DFT results

Formula & Symmetry & System & Theory & Remark & Electron mobility at 300 K (across the stress, on average) [cm²/(V s)] \\
\hline
ordered AlP₀.₅As₀.₅ & No. 115 & uniaxial strain ε = +2.4% along [001] & PBEsol on HSE06 bands+SOC & doubtful & 521.7 \\